Calculated properties

* Co<sub>4</sub>Pt<sub>4</sub>Cu (No. 12): r2SCAN largest atomic moment 2.14 μB, magnetisation 0.90 T, size of the spin polarisation at Fermi level 55 %, lead of parallel spins over the best other order 22 meV per magnetic atom
* OsSi<sub>2</sub>P<sub>4</sub> (No. 7): r2SCAN density 5.37 g/cm³, cohesive energy 4.83 eV/atom
* Pt<sub>8</sub>CuAg<sub>13</sub>Au<sub>2</sub> (No. 8): r2SCAN magnetic moment 0.00 μB per atom
* Be<sub>4</sub>ZrN<sub>4</sub> (No. 13): HSE06 with spin-orbit coupling where it matters, averaged at 300 K, over all directions mean hole mass in HSE06 1.23 mₑ
* Zr<sub>3</sub>Ni (No. 62): r2SCAN volume 20.1 Å³ per atom
* LuBiS<sub>3</sub> (No. 62): r2SCAN+rVV10 density 6.69 g/cm³, energy above competing phases 19 meV/atom, cohesive energy 4.65 eV/atom
* W2NiRhB2 (Pmn21), (001) surface, no spin: r2SCAN surface energy 3.11 J/m²
* Co3Rh2Pd4 (I4/mmm): r2SCAN magnetic moment 1.06 μB per atom